Ge<sub>3</sub>Sn<sub>3</sub>N<sub>8</sub> (P-6) (under biaxial strain of -2.4% in the (0001) plane) was studied in GGA-PBE, where its (0001) out-of-plane strain equals 0.689 %. CrY<sub>2</sub>CaO<sub>6</sub> (R-3) (under biaxial strain of -2% in the (0001) plane) was studied in GGA-PBEsol, where its (0001) out-of-plane strain equals 1.152 %. W2MoReS8 (P-6m2) (-1% biaxial strain in the (0001) plane) was studied in PBE+D3(BJ), where its (0001) out-of-plane strain equals 0.573 %. β-Si<sub>3</sub>N<sub>4</sub> (P6<sub>3</sub>/m) (under biaxial strain of +1.6% in the (0001) plane) was studied in GGA-PBEsol, where its (0001) out-of-plane strain equals -0.617 %. Within r²SCAN, Au2AgSn (P-6m2) (+1.6% biaxial strain in the (0001) plane) is found to have a (0001) out-of-plane strain of -1.989 %. Within LDA, alpha-quartz GeO<sub>2</sub> (under biaxial strain of -1.2% in the (0001) plane) is found to have a (0001) out-of-plane strain of 0.535 %. Within rev-vdW-DF2, MoHfS<sub>2</sub>Te<sub>2</sub> (P3m1) (under biaxial strain of -1.6% in the (0001) plane) is found to have a (0001) out-of-plane strain of 1.113 %. Sb<sub>8</sub>Se<sub>3</sub>Te (P3m1) (under biaxial strain of -3.6% in the (0001) plane) was studied in r²SCAN, where its (0001) out-of-plane strain equals 5.979 %. Within GGA-PBEsol, BaHfN2 (R3m) (+2.4% biaxial strain in the (0001) plane) is found to have a (0001) out-of-plane strain of -1.284 %. TaTiC<sub>2</sub> (R-3m) (under biaxial strain of +3% in the (0001) plane) was studied in GGA-PBEsol, where its (0001) out-of-plane strain equals -1.798 %. Within r²SCAN, Hf2Zr3TaN6 (P3m1) (-3% biaxial strain in the (0001) plane) is found to have a (0001) out-of-plane strain of 1.664 %. Within PBE+D3(BJ), GaIn<sub>3</sub>Se<sub>2</sub>S<sub>2</sub> (P3m1) (under biaxial strain of +3% in the (0001) plane) is found to have a (0001) out-of-plane strain of -2.627 %.